DFT results

Q: What does r²SCAN+rVV10 give for the reaction Al-O + H2O → Al-OH + H-O of one molecule with one Al-O bond in amorphous LaAlO3 (at one 1.73 Å bond picked as typical, with the attacked Al bonded to 4 O, and the leaving O to 2 Al and 2 La at angles of 84°, 118° and 131° to the bond, with the molecule beside it, before it reacts) (remark: a learned potential made the glass; other bonds change too)?
A: The net atomic charge on the attacked Al (Bader) is 2.46 e, the Bader charge of the leaving oxygen is -1.61 e, the atoms-in-molecules (AIM) net charge of the molecule's oxygen is -1.37 e and the Bader charge of the transferred hydrogen is 0.64 e.